Nb on Hf's site in HfO2 (space group Pca21) was studied in r²SCAN with HSE06 band edges, where its zero phonon line (hole capture at charge 0) equals 3.73 eV, its relaxation energy (hole capture at charge 0) equals 0.93 eV, its mean phonon energy (hole capture at charge 0) equals 73 meV, its lower bound on the Huang Rhys factor (hole capture at charge 0) equals 12.7, its classical barrier to nonradiative capture (hole capture at charge 0) equals 2.11 eV and its emission peak if radiative (hole capture at charge 0) equals 2.80 eV.